{"formula": "ordered Ta0.375Nb0.625P", "sg": "Cm", "case": "P_Nb (q = 0) (site 2 of 5), 32-atom cell", "xc": "rMS-RPBEl", "mean density of states in a window of roughly ±0.4 eV centred on E_F [states/eV per atom]": 0.335}
{"formula": "omega-phase titanium", "case": "Ni_Ti (14-fold site), 1 in 36", "xc": "HSE06", "mean density of states in a window of roughly ±0.4 eV centred on E_F [states/eV per atom]": 0.639}
{"formula": "YZr5Zn6", "sg": "Immm", "xc": "PBEsol", "mean density of states in a window of roughly ±0.4 eV centred on E_F [states/eV per atom]": 0.692, "G_VRH [GPa]": 39.39, "polycrystalline Young's modulus (Hill) [GPa]": 105.2, "Voigt-Reuss-Hill Poisson ratio ν_VRH": 0.336, "v_L (polycrystal) [km s⁻¹]": 4.751, "isotropic aggregate V_S [km s⁻¹]": 2.363}
{"formula": "HfNi2Si2", "sg": "I4/mmm", "case": "La substituting for Hf, 1 in 5", "xc": "r²SCAN+SOC", "mean density of states in a window of roughly ±0.4 eV centred on E_F [states/eV per atom]": 0.556}
{"formula": "RhPtNiAl3", "sg": "P4mm", "case": "Al_Pt (q = 0), 24-atom cell", "xc": "PBEsol", "mean density of states in a window of roughly ±0.4 eV centred on E_F [states/eV per atom]": 0.360}
{"formula": "Ta3W2Fe", "sg": "P4/mmm", "case": "Cu_Fe, 1 in 4", "xc": "N12", "mean density of states in a window of roughly ±0.4 eV centred on E_F [states/eV per atom]": 0.749, "spin polarisation in the vicinity of the Fermi level [%]": 8.11, "cell spin magnetic moment [Bohr magnetons]": 1.121, "largest local magnetic moment (spin contribution) [Bohr magnetons]": 0.787}
{"formula": "SrCuAl2", "sg": "R-3m", "case": "Zr substituting for Sr, 1 in 8", "xc": "r2SCAN", "mean density of states in a window of roughly ±0.4 eV centred on E_F [states/eV per atom]": 0.498}
{"formula": "ordered Ta0.5Nb0.5C", "sg": "P-3m1", "case": "B_C (next to 4 Nb and 1 Ta), 1 in 16", "xc": "optB88-vdW", "remark": "doubtful", "mean density of states in a window of roughly ±0.4 eV centred on E_F [states/eV per atom]": 0.383}
{"formula": "WTiMo2Te8", "sg": "P1", "case": "V_Te (q = 0) (site 2 of 8), 24-atom cell", "xc": "rVV10", "remark": "doubtful: it relaxed to a cell whose proportions differ from the given one's by over 8%", "mean density of states in a window of roughly ±0.4 eV centred on E_F [states/eV per atom]": 0.274}
{"formula": "MgLa2Zn3Al4", "sg": "C222", "case": "Sn substituting for Al (site 1 of 3), 1 in 12", "xc": "r²SCAN+SOC", "mean density of states in a window of roughly ±0.4 eV centred on E_F [states/eV per atom]": 0.308}
{"formula": "Ga8Ge", "sg": "C2/m", "case": "Li_Ga (next to 8 Ga and 1 Ge), 1 in 24", "xc": "PBEsol", "mean density of states in a window of roughly ±0.4 eV centred on E_F [states/eV per atom]": 0.408}
{"formula": "CrMn3Ni2", "sg": "Amm2", "xc": "BEEF-vdW", "mean density of states in a window of roughly ±0.4 eV centred on E_F [states/eV per atom]": 1.328}
{"formula": "fluorite-type PtSn2", "sg": "Fm-3m", "case": "Cu_Pt, 1 in 8", "xc": "r2SCAN", "mean density of states in a window of roughly ±0.4 eV centred on E_F [states/eV per atom]": 0.326}
{"formula": "NpSi2 (neptunium disilicide)", "sg": "C2/c", "case": "Zr_Np, 1 in 8", "xc": "PBEsol", "mean density of states in a window of roughly ±0.4 eV centred on E_F [states/eV per atom]": 1.628, "spin polarisation in the vicinity of the Fermi level [%]": 9.29, "cell spin magnetic moment [Bohr magnetons]": 3.783, "largest local magnetic moment (spin contribution) [Bohr magnetons]": 3.295}
{"formula": "MgPt4Zn2Ge", "sg": "P4/mmm", "case": "Ni substituting for Zn (next to 4 Ge and 8 Pt), 12.5% Ni", "xc": "PBEsol", "mean density of states in a window of roughly ±0.4 eV centred on E_F [states/eV per atom]": 0.276}
{"formula": "CrB-type ZrAl", "case": "Hf_Zr, 1 in 12", "xc": "SG4", "mean density of states in a window of roughly ±0.4 eV centred on E_F [states/eV per atom]": 0.793}